First-principles data

## orthorhombic ZrTi7Si8 (space group Pmmm), [100] axis strained by +2%, remaining dimensions unchanged
MACE-MPA-0 (machine-learned potential) results
energy relative to the unstrained cell: 1.657 meV/atom
uniaxial stress, positive in tension: 1.759 GPa

## monoclinic PdNiGeSi (space group P2_1/m), biaxial ε_∥ = +1.5%, (001) plane
CHGNet 0.3.0 (machine-learned potential) results
energy relative to the unstrained cell: 1.840 meV/atom
mean in-plane stress, positive in tension: 0.416 GPa

## trigonal CaTiMoO6 (space group P312), ε_[0001] = +2%, uniaxial
DFT-PBEsol results
energy relative to the unstrained cell: 1.219 meV/atom
uniaxial stress, positive in tension: 1.837 GPa

## monoclinic GeSi2O6 (space group C2), [100] axis strained by +2.4%, remaining dimensions unchanged
DFT-PBE results
energy relative to the unstrained cell: 1.461 meV/atom
uniaxial stress, positive in tension: 1.742 GPa

## Ba2ZrTiO6 (space group P4/mmm), -1% uniaxial strain along [001]
DFT-r2SCAN results
energy relative to the unstrained cell: 1.312 meV/atom
uniaxial stress, positive in tension: -2.829 GPa

## rock salt LaAs, biaxial ε_∥ = -2%, (001) plane
DFT-PBEsol results
energy relative to the unstrained cell: 14.52 meV/atom
mean in-plane stress, positive in tension: -4.205 GPa

## rubidium-intercalated graphite (RbC8), ε_[010] = -1.2%, uniaxial
DFT-r2SCAN results
energy relative to the unstrained cell: 3.606 meV/atom
uniaxial stress, positive in tension: -7.315 GPa

## Ru2PtNi (space group P3m1), -1% biaxial strain in the (0001) plane
PET-OMAD-S (machine-learned potential) results
energy relative to the unstrained cell: 4.586 meV/atom
mean in-plane stress, positive in tension: -5.695 GPa

## monoclinic HfTiO4 (space group P2_1), biaxial ε_∥ = -0.8%, (001) plane
DFT-PBEsol results
energy relative to the unstrained cell: 1.927 meV/atom
mean in-plane stress, positive in tension: -3.436 GPa

## monoclinic Ag3Cu2Cl5 (space group C2/m), biaxial ε_∥ = -1%, (010) plane
DFT-PBEsol results
energy relative to the unstrained cell: 0.728 meV/atom

## HgGaSSe, sheet, +1% biaxial strain in its plane
PET-OMat-S (machine-learned potential) results
energy relative to the unstrained cell: 1.180 meV/atom
mean in-plane stress, positive in tension: 0.658 N/m

## monoclinic GaAl2PAs2 (space group Cm), biaxial ε_∥ = -2.25%, (001) plane
SevenNet-0+D3(BJ) (machine-learned potential) results
energy relative to the unstrained cell: 8.085 meV/atom
mean in-plane stress, positive in tension: -2.606 GPa

## rock-salt SrO (space group Fm-3m), +1% uniaxial strain along [001]
SCAN results
energy relative to the unstrained cell: 0.736 meV/atom
uniaxial stress, positive in tension: 1.569 GPa

## B20 CoGe, sheared by +5.4% between the [001] and [110] axes
PET-OMat-S+D3(BJ) (machine-learned potential) results
energy relative to the unstrained cell: 10.17 meV/atom
shear stress: 5.016 GPa

## cristobalite-type BAsO4 (space group I-4), -1.5% biaxial strain in the (001) plane
PET-OMat-S (machine-learned potential) results
energy relative to the unstrained cell: 1.119 meV/atom
mean in-plane stress, positive in tension: -1.002 GPa

## rhombohedral ScInGaAlO6 (space group R3), biaxial ε_∥ = -3%, (0001) plane
MACE-MPA-0 (machine-learned potential) results
energy relative to the unstrained cell: 24.19 meV/atom
mean in-plane stress, positive in tension: -12.18 GPa